DFT results

At the DFT (PBEsol) level, Ti$_{2}$CO$_{2}$ (I$\bar{4}$m2, #119) (at 6 GPa) (remark: doubtful) shows a static permittivity of 25.
At the r2SCAN meta-GGA level, ordered Sc$_{0.25}$Ga$_{0.25}$Al$_{0.5}$N (Pm, #6) (+4.5% biaxial strain in the (010) plane) shows a static permittivity of 11.
At the DFT (PBEsol) level, TiSiO$_{4}$ (Cmmm, #65) (remark: doubtful) shows a static permittivity of 102. In experiments on Ti0.5Si0.5O2 (alloy), the static permittivity is 23 (sol-gel film calcined at 600 C, 0.5 kHz to 13 MHz, approximate).
At the DFT (PBE) level, ordered PbZr$_{0.5}$Hf$_{0.5}$O$_{3}$ (Cm, #8) shows a static permittivity of 51.
According to DFT (PBE), 2H-YCuO$_{2}$ has a static permittivity of 11.
According to DFT (PBEsol), AlInO3 (R3c) has a static permittivity of 13.
At the DFT (PBE) level, LaCuOSe (P4/nmm, #129) (+2% biaxial strain in the (001) plane, other dimensions held) shows a static permittivity of 29.
At the DFT (PBE) level, wurtzite AlAs shows a static permittivity of 12. As measured, AlAs (zincblende, F-43m) has a static permittivity of 10.1 (300 K).
At the DFT (PBE) level, tetragonal perovskite PbTiO$_{3}$ shows a static permittivity of 33. As measured, it has a static permittivity of 200 (ceramic, approximate).
According to DFT (PBEsol), ordered GaP$_{0.8}$As$_{0.2}$ (I$\bar{4}$, #82) has a static permittivity of 13.
According to DFT (PBEsol), Cs2PbO3 (Cmc21) has a static permittivity of 16.
At the DFT (PBEsol) level, KSrCO$_{3}$F (P$\bar{6}$m2, #187) (+3% uniaxial strain along [0001]) shows a static permittivity of 12.